Crystal & Space group & Functional & Remark & Formation energy [eV per atom] \\
\hline
Mg$_{3}$Zr$_{2}$O$_{7}$ & No. 36 & PBEsol & - & -3.08 \\
CuBiNb2O6 & Pmm2 & MACE-MPA-0 (machine-learned potential) & - & -1.83 \\
LiLaZn$_{4}$Ge$_{4}$ & No. 99 & PBEsol & - & -0.29 \\
Zn$_{2}$Ga$_{2}$Te$_{5}$ & No. 164 & LDA & - & -0.17 \\
CdHg$_{5}$S$_{6}$ & No. 6 & SevenNet-l3i5+D3(BJ) (machine-learned potential) & - & -0.29 \\
HoNi3Ga2 & P-62m & PBE & - & -0.56 \\
GaVO$_{4}$ & No. 65 & LAK & doubtful: it includes the strain energy of another functional's geometry & -2.36 \\
KLaHf$_{2}$Se$_{6}$ & No. 123 & PBE & - & -1.35 \\